Simulation summary

compound	system	method	remark	result
substitutional Ge on the Al sublattice at the (211) twin boundary in θ-CuAl2	solute concentration at the boundary of 1 atom/0.74 nm²	RPBE	not checked against measurements	Rice-Wang embrittlement energy per solute atom, signed negative for embrittlers and positive for cohesion enhancers, solute at its lowest-energy site on either fracture surface -0.40 eV
amorphous Si2N2O surface with 1.7 NH2/nm², 3.4 OH/nm² and 3.4 NH/nm²	etch step (*NH)2(*O)SiF + HF(g) → (*NH)2SiF2 + *OH (HF breaking the Si-O back bond), reactant geometry at the Si center: r(Si-F) = 1.59 Å, r(Si-O) = 1.64 Å, r(Si-N) = 1.69, 1.71 Å, the 1.64 Å bond dissociates, in-plane cell area 1.18 nm²	HSE06-D3(BJ)//r2SCAN+rVV10	not checked against measurements; one patch of a glass that a learned potential made; one site of one small amorphous model; the surface is metastable, as it has a lower form	ΔE_ads prior to reaction (< 0 when bound) -0.91 eV